Computed values

r2SCAN meta-GGA run on TaRhGe in Pnma (remark: without LO-TO splitting) finished: top optical phonon = 289 cm-1
r2SCAN meta-GGA run on GaCr₅Se₈ in F4̄3m, cubic, T = 300 K finished: cubic forces at classical thermal displacements percent of harmonic = 18, four phonon percent of heat carrying phonons scattering = 4, tunnelling percent of conductivity = 2
r2SCAN meta-GGA run on SmPS₄ in I4₁/acd, tetragonal (remark: without LO-TO splitting) finished: top optical phonon = 596 cm-1
r2SCAN + SOC run on MgTiN₂ in Pnma, orthorhombic (remark: The undoped crystal's own electrons and holes change the coefficient by 10 μV/K or more up to 10¹⁸ per cm³ at 900 K, and the second set's often at heavier doping and lower temperature too. Those values hang on the gap, and on giving electrons and holes the same relaxation time. r2SCAN usually makes a gap too narrow. HSE06 gives these bands a gap of 1.65 eV) finished: undoped conductivity over relaxation time (a, 600 K) = 0.00031 ×10¹⁸ per Ω m s, undoped conductivity over relaxation time (a, 900 K) = 0.011 ×10¹⁸ per Ω m s, undoped conductivity over relaxation time (b, 600 K) = 0.0012 ×10¹⁸ per Ω m s, undoped conductivity over relaxation time (b, 900 K) = 0.044 ×10¹⁸ per Ω m s, undoped conductivity over relaxation time (c, 600 K) = 0.00029 ×10¹⁸ per Ω m s, undoped conductivity over relaxation time (c, 900 K) = 0.011 ×10¹⁸ per Ω m s